RuO2 (space group P42/mnm), +3% biaxial strain in the (110) plane | DFT (PBEsol) | electrical resistivity at 300 K 39.3 micro-ohm cm [experiment: unstrained RuO2 (P42/mnm): resistivity = 50 μΩ cm (approximate value)]
CuAlSe2 (space group Pm), at 0.5 GPa | rVV10 (remark: without LO-TO splitting) | ω_max(Γ) 354 1/cm
orthorhombic La₂Br₄ICl (space group Amm2, No. 38), at 4 gigapascals | r2SCAN+D4 | static dielectric constant 9.3
rhombohedral CrMo₃Ru₂ (space group R3̄m, No. 166) | MACE-MPA-0 (machine-learned potential) | polycrystalline shear modulus in the Voigt-Reuss-Hill approximation 86.58 GPa | Hill-averaged Young's modulus 234.4 GPa | highest phonon frequency at q = 0 for the cell used in the calculation 231.2 1/cm | formation energy referenced to the Fd3̄m phases of Cr₂Ru and Mo₂Ru 29.94 meV atom⁻¹ | polycrystalline Poisson's ratio ν (Hill average) 0.353 | longitudinal wave speed cL in a polycrystal 6.073 km s⁻¹
rhombohedral HfZrMoN₂ (space group R3m, No. 160) | HSEsol | mean atomic volume 12.7 Å3/atom
orthorhombic Ga₂Al₃P₄As (space group Imm2, No. 44), at 4 gigapascals | GW (G₀W₀@r2SCAN) | calculated energy band gap 2.16 eV
tetragonal Nb₄C₃N (space group P4/mmm, No. 123) | r2SCAN meta-GGA | mass density 7.867 g cm⁻³ | nearest-neighbor distance averaged over all atoms 2.225 angstrom | unit-cell edge length a 3.154 angstrom | length of lattice vector c 8.950 angstrom | mean distance d_avg of the 6 nearest atoms from the Nb site 2.232 angstrom
monoclinic Cd₃In₃P₃Se₂S (space group Cm, No. 8) | r2SCAN meta-GGA | lowest optical phonon frequency at Γ (imaginary shown as negative) 44.49 1/cm
tetragonal HfSn₂ (space group I4/mcm, No. 140) | r2SCAN+D3(BJ)+SOC | calculated energy band gap 0.00 eV
ZrSn2S5Se (space group P3m1) | PET-OMat-S+D3(BJ) (machine-learned potential) | lowest optical phonon frequency at Γ (imaginary shown as negative) 23.45 1/cm
tetragonal CsZn₄BiAs₂ (space group P4/mmm, No. 123), uniaxial [001] strain of -1% | HSE06 hybrid DFT | lowest optical phonon frequency at Γ (imaginary shown as negative) -44.40 1/cm
tetragonal V₂Sn (space group I4/mmm, No. 139) | GAM (remark: without LO-TO splitting) | ω_max(Γ) 299 1/cm